Q: What does DFT (r2SCAN) give for a 2D sheet of HfTaNb$_{2}$S$_{8}$ in C2/m (1 monolayer)?
A: The DOS within ~0.2 eV of E$_{F}$ is 0.358 states/eV per atom.